1. tetragonal Mg$_5$Pd$_4$Ni (P4/mmm): MACE-MPA-0 (machine-learned potential) (remark: doubtful: it relaxed to a cell whose proportions differ from the given one's by over 8%) shear modulus (Hill average) 35.26 GPa, Young's modulus (Hill average) 93.22 GPa, elastic constant C11 110.2 GPa, elastic constant C12 75.77 GPa, elastic constant C13 75.98 GPa, elastic constant C33 108.7 GPa
2. monoclinic PtNiCu$_3$Al$_5$ (Cm): PET-OMat-S (machine-learned potential) shear modulus (Hill average) 61.94 GPa, Young's modulus (Hill average) 159.9 GPa, Poisson's ratio (Hill average) 0.291, longitudinal speed of sound in a polycrystal 5.561 km/s, transverse speed of sound in a polycrystal 3.019 km/s, elastic Debye temperature 414.6 K
3. Zn3PdGa2Al3 (P-62m): r2SCAN-L volume 16 Å³ per atom
4. triclinic ordered CaPbSb$_{0.5}$P$_{0.5}$As (P1): r²SCAN hole mass (harmonic mean over directions) 0.442 m_e